DFT results

r2SCAN+rVV10 predicts that the 119Sn Mössbauer spectrum of Ag2GaSnTe4 (Fmm2) has an isomer shift against CaSnO3 or SnO2 (Sn) of 2.85 mm/s, a quadrupole splitting (Sn) of 0.18 mm/s, a field gradient Vzz (Sn) of -2.12 ×10²¹ V/m² and a field gradient's asymmetry (Sn) of 0.35.

r2SCAN+rVV10 predicts that the 119Sn Mössbauer spectrum of ZnInSnSe₄ (Imma) has an isomer shift against CaSnO3 or SnO2 (Sn) of 2.71 mm/s, a quadrupole splitting (Sn) of -0.08 mm/s, a field gradient Vzz (Sn) of 0.95 ×10²¹ V/m² and a field gradient's asymmetry (Sn) of 0.44.